{"compound": "Rb2Pb(OH)6", "space_group": "R-3", "method": "r²SCAN+rVV10", "magnetization M [Bohr magnetons per atom]": 0.00}
{"compound": "NaRa2OsO6", "space_group": "P-3m1", "method": "r2SCAN", "remark": "the magnetic order is undecided", "magnetization M [Bohr magnetons per atom]": 0.10}
{"compound": "LiMnRuAs", "space_group": "Cmme", "method": "r2SCAN", "magnetization M [Bohr magnetons per atom]": 0.82}
{"compound": "Ta3Ni4Ir3Pt2", "space_group": "P-1", "method": "r2SCAN", "magnetization M [Bohr magnetons per atom]": 0.00}
{"compound": "Rb2Ni2F7", "space_group": "P4/mmm", "method": "r²SCAN+U", "magnetization M [Bohr magnetons per atom]": 0.27}
{"compound": "Rb2LiMnCl6", "space_group": "I4/mmm", "method": "r²SCAN+U+rVV10", "magnetization M [Bohr magnetons per atom]": 0.40}
{"compound": "KFeTiO4", "space_group": "Pc", "method": "r²SCAN+U", "magnetization M [Bohr magnetons per atom]": 0.00}
{"compound": "Rb2FeI2Br2", "space_group": "P2_12_12", "method": "r²SCAN+U", "remark": "the magnetic order is undecided", "magnetization M [Bohr magnetons per atom]": 0.57}
{"compound": "NbMo2B6", "space_group": "P6/mmm", "method": "r2SCAN", "magnetization M [Bohr magnetons per atom]": 0.00}
{"compound": "P3N3Br6Cl2", "space_group": "Cm", "method": "r²SCAN+D4", "magnetization M [Bohr magnetons per atom]": 0.00}
{"compound": "Lu2ThS4", "space_group": "P2/m", "method": "HSE06", "magnetization M [Bohr magnetons per atom]": 0.00}
{"compound": "Eu2HF3", "space_group": "Pn-3m", "method": "r2SCAN", "magnetization M [Bohr magnetons per atom]": 2.33}